Simulation summary

- CsTb2Ag3Se5 in Cmcm: r2SCAN+rVV10 shifted to the HSE06 gap refractive index at long wavelengths 2.64, electronic permittivity 6.95, refractive index at 589 nm 2.95, birefringence at long wavelengths 0.094, birefringence at 589 nm 0.125, onset of direct absorption at 1 per μm 2.29 eV
- CdGeO3 ilmenite in R-3: r2SCAN shifted to the HSE06 gap refractive index at long wavelengths 1.97, electronic permittivity 3.87, refractive index at 589 nm 2.01, birefringence at long wavelengths 0.013, birefringence at 589 nm 0.019, Abbe number 31
- Fe₂Sr₂BaO₆ in I4/mmm, No. 139: r2SCAN+U shifted to the HSE06 gap refractive index at long wavelengths 2.04, electronic permittivity 4.16, refractive index at 589 nm 2.11, birefringence at long wavelengths 0.039, birefringence at 589 nm 0.058, Abbe number 18
- IrBi₂Se₄Cl in C2/m, No. 12: r2SCAN+rVV10 shifted to the HSE06 gap refractive index at long wavelengths 3.68, electronic permittivity 13.5, refractive index at 589 nm 4.53, birefringence at long wavelengths 0.523, birefringence at 589 nm 1.214, onset of direct absorption at 1 per μm 1.40 eV
- RbNa2NpO5 in Immm: r2SCAN shifted to the HSE06 gap refractive index at long wavelengths 1.87, electronic permittivity 3.51, refractive index at 589 nm 1.93, birefringence at long wavelengths 0.053, birefringence at 589 nm 0.037, Abbe number 20
- CsZn₂BO₃Cl₂ in R32, No. 155: r2SCAN shifted to the HSE06 gap refractive index at long wavelengths 1.56, electronic permittivity 2.43, refractive index at 589 nm 1.57, birefringence at long wavelengths 0.015, birefringence at 589 nm 0.017, Abbe number 54
- K4U3PuO12 in Im-3m: r2SCAN+U shifted to the HSE06 gap refractive index at long wavelengths 2.05, electronic permittivity 4.20, refractive index at 589 nm 2.11, onset of direct absorption at 1 per μm 3.49 eV, calculated onset above band gap 1.29 eV, onset of direct absorption at 10 per μm 4.22 eV
- Bi₂Sr₂Te₅ in P3̄m1, No. 164: r2SCAN+rVV10 shifted to the HSE06 gap refractive index at long wavelengths 3.50, electronic permittivity 12.3, refractive index at 589 nm 4.53, birefringence at long wavelengths 0.241, birefringence at 589 nm 0.558, onset of direct absorption at 1 per μm 1.45 eV
- C₁₀H₇ClN₂O₂ in P2₁, No. 4: r2SCAN+rVV10 shifted to the HSE06 gap refractive index at long wavelengths 1.97, electronic permittivity 3.87, refractive index at 589 nm 2.38, birefringence at long wavelengths 0.378, birefringence at 589 nm 0.705, onset of direct absorption at 1 per μm 2.22 eV
- Li₃NaSi₆ in Pnma, No. 62: r2SCAN shifted to the HSE06 gap refractive index at long wavelengths 3.72, electronic permittivity 13.8, refractive index at 589 nm 4.73, birefringence at long wavelengths 0.185, birefringence at 589 nm 0.323, onset of direct absorption at 1 per μm 1.38 eV
- C₄H₄BrN₂NaO₃ in C2/c, No. 15: r2SCAN+rVV10 shifted to the HSE06 gap refractive index at long wavelengths 1.70, electronic permittivity 2.90, refractive index at 589 nm 1.73, birefringence at long wavelengths 0.193, birefringence at 589 nm 0.209, Abbe number 34
- GaLiOS in Pmc2₁, No. 26: r2SCAN shifted to the HSE06 gap refractive index at long wavelengths 1.97, electronic permittivity 3.89, refractive index at 589 nm 2.02, birefringence at long wavelengths 0.126, birefringence at 589 nm 0.145, Abbe number 28